DFT results

When B on Si's site at the stacking fault on (001) in TiSi2 (space group Fddd) (with a shift of 1/4[110], axes b < a < c) is calculated with r2SCAN meta-GGA, the Bader charge of B at the site nearest the fault plane is -0.93 e, the nearest-neighbour distance of B at the site closest to the fault plane is 2.268 Å, the boron Bader net charge away from the fault (bulk-like site) is -0.90 e, the B nearest-neighbour distance far from the fault plane is 2.349 Å and the ΔV_rel at a site remote from the fault plane is -5.9 Å3.
When an O atom (bonded to 3 Ga; 2.84 Å from the defect) at an O vacancy (charge 0; the missing O was bonded to 2 Ga and 1 Zn; nearest metals Zn at 1.6 Å, Ga at 1.6 Å, Ga at 1.6 Å, Ga at 3.1 Å and Ga at 3.3 Å) in amorphous In-Ga-Zn oxide (In:Ga:Zn = 1:2:1) is calculated with r2SCAN meta-GGA (remark: such values missed their lab check; a learned potential made the glass), the oxygen-17 quadrupolar coupling C_Q is -3.65 MHz and the electric-field-gradient (EFG) asymmetry η is 0.89.
When a surface Ru atom (bonded to O and 9 Ru, and to C of the adsorbate; 1.1 Å below the adsorbate-free surface's top heavy atom) beside intact adsorbed COS on Ru(0001), with a quarter layer of O in hcp hollows (2×2) (coverage 0.99 per nm²) is calculated with r2SCAN+rVV10 (remark: partly dissociated, with a bond stretched by over 18%; at best metastable, as a reacted form is lower), the bond distance R(Ru–O) is 2.04 Å, the shortest Ru–Ru bond length is 2.62 Å, the longest Ru–Ru bond length is 2.81 Å and the Ru–C(ads) bond length is 2.02 Å.
When HCl adsorbed on bare InP(110) (coverage 0.68 per nm², intact) is calculated with ωB97M-V//r2SCAN+rVV10 (remark: the same calculation in r2SCAN+rVV10 missed its lab check; at best metastable, as a reacted form is lower in r2SCAN+rVV10), the binding energy to the surface (negative if bound) is -0.38 eV.